At the HSE level, a Ti_{Hf} center in HfO₂ [Pca2₁, No. 29] (+1 charge state, S = 1/2, symmetry close to C1) (remark: a lower, rearranged state exists; the electron may be partly the host's own) shows a spin population summed over all Hf atoms of -0.02 electrons, a spin population summed over all O atoms of 1.06 electrons and a spin population summed over all Ti atoms of -0.04 electrons. According to r²SCAN, Pt on W's site in amorphous Ta40W35Si25 (mean over sites) (remark: not checked against measurements; a learned potential made the glass; only 1 site gave a value; sites were chosen for an easy hop of the host's atom) has a vacancy binding energy, Eb, with a neighbouring W vacancy (positive if attractive) of 0.33 eV, an Em into a neighbouring V_W of 2.49 eV and a vacancy-hop activation energy relative to W self-diffusion (migration barrier difference minus binding energy) of -0.61 eV.